We ran scalar-relativistic ωB97M-V on an isolated neutral Co–Ge atom pair (lowest electronic state found, relative to the separated-atom limit) (remark: not checked against measurements) and found that its interaction energy at a separation of 1.2 Å is 35.65 eV, its interaction energy at a separation of 1.3 Å is 21.57 eV, its interaction energy at a separation of 1.4 Å is 12.89 eV, its interaction energy at a separation of 1.5 Å is 7.264 eV, its interaction energy at a separation of 1.6 Å is 3.563 eV and its interaction energy at a separation of 1.8 Å is -0.149 eV.